First-principles data

With LDA, we obtain for Zr$_{2}$HfPb$_{3}$S$_{9}$ (P3m1, trigonal) a hole mass (harmonic mean over directions) of 0.775 m_e.
With PBE, we obtain for Ta$_{2}$LiCsO$_{6}$ (Fm-3m, cubic) (remark: doubtful) a hole mass (harmonic mean over directions) of 1.547 m_e.
Calculations on Sn8SSe7 (Cm) with rev-vdW-DF2 (remark: doubtful) yield a hole mass (harmonic mean over directions) of 0.378 m_e.
Calculations on a sheet of Sb2SeTe2 with PBEsol yield a hole mass (harmonic mean over directions) of 0.226 m_e.
With PBE+D3(BJ), we obtain for HfZrSi2O8 (Pmm2) (on the lattice of HfZrTi2O8) (remark: doubtful) a hole mass (harmonic mean over directions) of 1.812 m_e.
With PBE+D3, we obtain for LaGaO$_{3}$ (lanthanum gallate) (Imma, orthorhombic) (+1.5% uniaxial strain along [001]) (remark: doubtful) a hole mass (harmonic mean over directions) of 1.526 m_e.
Calculations on GaScY$_{2}$N$_{4}$ (R-3m, rhombohedral) (-4.5% uniaxial strain along [1-100]) with PBEsol yield a hole mass (harmonic mean over directions) of 0.474 m_e, an energy relative to the unstrained cell of 19.34 meV/atom and a uniaxial stress, positive in tension of -12.03 GPa.
With PBE+U, we obtain for brookite (titanium dioxide) (+1.6% biaxial strain in the (010) plane) a hole mass (harmonic mean over directions) of 1.621 m_e. Experiment gives unstrained TiO2 (anatase, I41/amd) a hole mass of 0.8 m_e.
With PBEsol, we obtain for SnTiHf$_{2}$O$_{8}$ (Immm, orthorhombic) (+1.5% uniaxial strain along [010]) a hole mass (harmonic mean over directions) of 1.923 m_e, an energy relative to the unstrained cell of 2.674 meV/atom and a uniaxial stress, positive in tension of 5.106 GPa.
Calculations on Mg3P2 (P-3m1) with mBJ yield a hole mass (harmonic mean over directions) of 0.407 m_e.
With PBE, we obtain for Ti$_{2}$LaKO$_{6}$ (Pmm2, orthorhombic) (+5.4% shear strain between [001] and [010]) (remark: doubtful) a hole mass (harmonic mean over directions) of 1.160 m_e.
With PBE+D3(BJ), we obtain for MoSeTe (P-6m2) a hole mass (harmonic mean over directions) of 0.797 m_e, a shear modulus (Hill average) of 40.95 GPa, a Young's modulus (Hill average) of 97.01 GPa, an elastic constant C11 of 158.7 GPa and an elastic constant C12 of 33.92 GPa.
Calculations on Al$_{2}$InP$_{3}$ (P3m1, trigonal) with PBE+D3(BJ) yield a hole mass (harmonic mean over directions) of 0.306 m_e.
With PBE, we obtain for LiFeP$_{2}$O$_{7}$ (lithium iron(III) pyrophosphate) (P2$_{1}$, monoclinic) (-3% uniaxial strain along [001], other dimensions held) (remark: not the ground state; doubtful) a hole mass (harmonic mean over directions) of 1.666 m_e.
Calculations on ordered Si$_{0.25}$Ge$_{0.75}$O$_{2}$ (C2, monoclinic) (+2% uniaxial strain along [010], other dimensions held) with GLLB-SC yield a hole mass (harmonic mean over directions) of 3.524 m_e.
Calculations on ordered GeS$_{0.5}$Te$_{0.5}$ (Cm, monoclinic) with GLLB-SC (remark: doubtful) yield a hole mass (harmonic mean over directions) of 0.089 m_e.
Calculations on TiGeSi$_{2}$O$_{8}$ (P3m1, trigonal) (at 15 GPa) with PBEsol+U (remark: doubtful) yield a hole mass (harmonic mean over directions) of 1.774 m_e.
With LDA, we obtain for CsSrCl$_{3}$ (cesium strontium chloride) (P1, triclinic) a hole mass (harmonic mean over directions) of 2.076 m_e.
Calculations on a two-dimensional structure of ScSbTe$_{3}$ with PBE yield a hole mass (harmonic mean over directions) of 0.574 m_e.
Calculations on NaAuRe2O8 (I-4) (at 4.5 GPa) with PBEsol (remark: doubtful) yield a hole mass (harmonic mean over directions) of 3.824 m_e.
Calculations on MoWS$_{2}$Se$_{2}$ (P-6m2, hexagonal) with LDA yield a hole mass (harmonic mean over directions) of 0.751 m_e.
Calculations on ordered CdTe$_{0.5}$S$_{0.5}$ (P-4m2, tetragonal) with PBE yield a hole mass (harmonic mean over directions) of 0.159 m_e.
With PBEsol, we obtain for Zr3SiO8 (C2/m) a hole mass (harmonic mean over directions) of 2.584 m_e.
Calculations on Sr$_{2}$CsAsI$_{2}$ (P-6m2, hexagonal) with PBE yield a hole mass (harmonic mean over directions) of 0.731 m_e, a shear modulus (Hill average) of 11.95 GPa, a Young's modulus (Hill average) of 30.06 GPa, an elastic constant C11 of 35.77 GPa and an elastic constant C12 of 15.40 GPa.